With hybrid DFT (HSE06), we obtain for interstitial Tl in TlDySe2 (R-3m) (remark: further charges may be stable; 4f levels left out) a trap level Et − Ev (0/+) of 0.99 eV, a trap depth Ec − Et (0/+) of 0.71 eV, a trap level Et − Ev (-/0) of 1.24 eV and a trap depth Ec − Et (-/0) of 0.46 eV.

Calculations on Nb on the Al site (Nb_{Al}) in monoclinic AlNbO4 (C2/m) with r²SCAN with HSE06 band edges (remark: further charges may be stable) yield a trap level Et − Ev (+/2+) of 3.80 eV, a trap depth Ec − Et (+/2+) of 1.32 eV, a trap level Et − Ev (0/+) of 4.33 eV, a trap depth Ec − Et (0/+) of 0.78 eV, a trap level Et − Ev (-/0) of 4.58 eV and a trap depth Ec − Et (-/0) of 0.54 eV.

With r²SCAN with HSE06 band edges, we obtain for an interstitial Si atom (Si_{i}) in tetragonal rutile SnO2 (remark: further charges may be stable) a trap level Et − Ev (0/+) of 2.81 eV.

Calculations on an As substitutional on Ge (As_{Ge}) in TlAlGeS3 (P2_1/m) with hybrid DFT (HSE06) yield a trap level Et − Ev (-/+) of 0.62 eV and a trap depth Ec − Et (-/+) of 0.49 eV.

With hybrid DFT (HSE06), we obtain for a F substitutional on S (F_{S}) in Cu2ZnSiTe3S (Cm) a trap level Et − Ev (-/+) of 0.90 eV and a trap depth Ec − Et (-/+) of 0.21 eV.

With r²SCAN with HSE06 band edges, we obtain for a W substitutional on Ta (W_{Ta}) in Ta2O5 (Cm) (site 2a at 0.48 0 0.45) a trap level Et − Ev (0/+) of 3.74 eV, a trap depth Ec − Et (0/+) of 0.90 eV, a trap level Et − Ev (-/0) of 4.22 eV and a trap depth Ec − Et (-/0) of 0.42 eV.

With DD-RSH-CAM, we obtain for a vanadium substitutional on Mg in Rb2Mg5As4 (Cmcm) (site 8f at 0 0.36 0.61) a trap level Et − Ev (0/+) of 0.68 eV.

Calculations on Ni on Sn's site in stannite Cu2CdSnS4 (I-42m) with hybrid DFT (HSE06) yield a trap level Et − Ev (2-/-) of 0.74 eV and a trap depth Ec − Et (2-/-) of 0.46 eV.

With DFT (r2SCAN), we obtain for an interstitial C atom (C_{i}) in amorphous TiO2 (mean over sites) (remark: the same calculation in HSE06 failed its lab check; a learned potential made the glass) a trap level Et − Ev (2-/0) of 2.94 eV and a trap level Et − Ev (-/2+) of 2.82 eV.

Calculations on an Al substitutional on Si (Al_{Si}) in CaMgSi2O6 (C2/c) with r²SCAN with HSE06 band edges yield a trap level Et − Ev (0/+) of 0.18 eV.

Calculations on interstitial H in In3PO4 (P63) with hybrid DFT (HSE06) yield a trap level Et − Ev (-/+) of 0.67 eV and a trap depth Ec − Et (-/+) of 0.51 eV.

With hybrid DFT (HSE06), we obtain for In vacancy in ZnInGeAs3 (Cm) (remark: further charges may be stable) a trap level Et − Ev (-/+) of 0.26 eV and a trap depth Ec − Et (-/+) of 0.05 eV.

Calculations on the Sb self-interstitial (Sb_{i}) in La3Cu3Sb4 (I-43d) with hybrid DFT (HSE06) (remark: further charges may be stable) yield a trap level Et − Ev (+/3+) of 0.03 eV, a trap depth Ec − Et (+/3+) of 0.50 eV, a trap level Et − Ev (0/+) of 0.54 eV and a trap depth Ec − Et (0/+) of 0.00 eV.

Calculations on a C substitutional on La (C_{La}) in amorphous La2O3 (mean over sites) with DFT (r2SCAN) (remark: the same calculation in HSE06 failed its lab check; a learned potential made the glass) yield a trap level Et − Ev (0/+) of 3.33 eV, a trap level Et − Ev (-/0) of 1.86 eV and a trap level Et − Ev (-/+) of 2.59 eV.

With hybrid DFT (HSE06), we obtain for an interstitial Ag atom (Ag_{i}) in amorphous SiN1.333 (mean over sites) (remark: this method failed its lab check in oxides; a learned potential made the glass; often metastable; the carrier often lies away from the defect) a trap level Et − Ev (2+/3+) of -0.08 eV and a trap depth Ec − Et (2+/3+) of 4.29 eV.

With DD-RSH-CAM, we obtain for Te on Sb's site in Sr2Sb2O2Se3 (C2/m) (remark: By its imaginary polar vibration the perfect crystal would distort at 0 K, and these numbers are for the undistorted form) a trap level Et − Ev (-/+) of 0.46 eV and a trap depth Ec − Et (-/+) of 0.77 eV.

With hybrid DFT (HSE06), we obtain for a Co substitutional on Hf (Co_{Hf}) in Cu2HfTe2S (C2/m) (remark: further charges may be stable) a trap level Et − Ev (2-/-) of 0.06 eV and a trap depth Ec − Et (2-/-) of 0.35 eV.

With hybrid DFT (HSE06), we obtain for an As vacancy defect (Vac_{As}) in MgCdSn2As4 (I-4) a trap level Et − Ev (0/+) of 0.39 eV, a trap depth Ec − Et (0/+) of 0.45 eV, a trap level Et − Ev (-/0) of 0.63 eV and a trap depth Ec − Et (-/0) of 0.21 eV.

Calculations on P vacancy in PtSi3P2 (P1) (site 1a at 0.94 0.56 0.6) with hybrid DFT (HSE06) yield a trap level Et − Ev (0/+) of 0.27 eV, a trap depth Ec − Et (0/+) of 0.74 eV, a trap level Et − Ev (-/0) of 0.47 eV and a trap depth Ec − Et (-/0) of 0.55 eV.

With r²SCAN with HSE06 band edges, we obtain for Ba vacancy in Ba2GeO4 (P21/c) (site 4e at 0.32 0.66 0.58) a trap level Et − Ev (0/2+) of 0.40 eV and a trap depth Ec − Et (0/2+) of 5.42 eV.

Calculations on Mg on Al's site next to Sr on La's site in rhombohedral LaAlO3 (R-3c) with hybrid DFT (HSE06) (remark: a level of Mg_Al–Sr_La may be missing) yield a trap level Et − Ev (2-/0) of 0.56 eV and a trap depth Ec − Et (2-/0) of 4.91 eV.

Calculations on W on the Tb site (W_{Tb}) in Tb3WO6(BO3) (P6_3) with r²SCAN with HSE06 band edges (remark: 4f levels left out) yield a trap level Et − Ev (2+/3+) of 2.94 eV, a trap depth Ec − Et (2+/3+) of 1.92 eV, a trap level Et − Ev (+/2+) of 3.76 eV, a trap depth Ec − Et (+/2+) of 1.10 eV, a trap level Et − Ev (0/+) of 3.94 eV and a trap depth Ec − Et (0/+) of 0.92 eV.

With hybrid DFT (HSE06), we obtain for Bi vacancy in KBiS2 (R-3m) (remark: further charges may be stable) a trap level Et − Ev (+/3+) of 0.79 eV.

With hybrid DFT (HSE06), we obtain for O on Sb's site in SrCuSb (P63/mmc) a trap level Et − Ev (-/0) of 0.08 eV and a trap depth Ec − Et (-/0) of 0.32 eV.

In the lab, SiC (3C, F-43m) shows a defect level above the valence band of 1.7 eV (for V, donor, optical photoionization threshold, p-type, photo-EPR) and a defect level below the conduction band of 0.66 eV (for V, 300 K, donor). In the lab, SiC (6H, P63mc) shows a defect level above the valence band of 2.4 eV (for V, acceptor) and a defect level below the conduction band of 0.7 eV (for V, acceptor, V3 centre, DLTS). Calculations on a vanadium substitutional on Si in 3C-SiC with DD-RSH-CAM (remark: further charges may be stable) yield a trap level Et − Ev (0/+) of 1.12 eV, a trap depth Ec − Et (0/+) of 1.34 eV, a trap level Et − Ev (-/0) of 1.93 eV and a trap depth Ec − Et (-/0) of 0.52 eV.

With DFT (r2SCAN), we obtain for a pair made of an Al substitutional on Si and a C substitutional on O (Al_{Si}–C_{O}) in α-quartz SiO2 (P3_221) (remark: Al_Si–C_O(-3) is lower with its parts further apart; Al_Si–C_O(-3) may not be converged) a trap level Et − Ev (3-/2-) of 5.71 eV.

With r²SCAN with HSE06 band edges, we obtain for a Nb vacancy defect (Vac_{Nb}) in Nb9O21(PO4) (I-4) (site 8g at 0.11 0.67 -0.0) (remark: By its imaginary polar vibration the perfect crystal would distort at 0 K, and these numbers are for the undistorted form) a trap level Et − Ev (0/+) of 1.08 eV.

Calculations on a pair made of a C substitutional on N and a N vacancy defect (C_{N}–Vac_{N}) in h-BN (P6_3/mmc) with hybrid DFT (HSE06) (remark: C_N–v_N(0) is lower with its parts further apart) yield a trap level Et − Ev (0/+) of 1.15 eV and a trap depth Ec − Et (0/+) of 4.40 eV.

Calculations on a S vacancy defect (Vac_{S}) in AgIn2AsS2 (I-4m2) with hybrid DFT (HSE06) yield a trap level Et − Ev (0/2+) of 0.35 eV and a trap depth Ec − Et (0/2+) of 0.45 eV.

With r²SCAN with HSE06 band edges, we obtain for a Nb substitutional on Ti (Nb_{Ti}) in Ti3Sn7O20 (Cmmm) (site 4l at 0 0.5 0.3) (remark: further charges may be stable) a trap level Et − Ev (0/+) of 3.03 eV and a trap depth Ec − Et (0/+) of 0.68 eV.

With hybrid DFT (HSE06), we obtain for a Ni substitutional on Cu (Ni_{Cu}) in BiCuOSe (P4/nmm) a trap level Et − Ev (0/+) of 0.76 eV and a trap depth Ec − Et (0/+) of 0.37 eV.

With hybrid DFT (HSE06), we obtain for F on S's site in Ir2S3 (Pbcn) (site 4c at 0 0.55 0.25) (remark: further charges may be stable) a trap level Et − Ev (0/+) of 0.94 eV, a trap depth Ec − Et (0/+) of 0.84 eV, a trap level Et − Ev (-/0) of 1.32 eV and a trap depth Ec − Et (-/0) of 0.46 eV.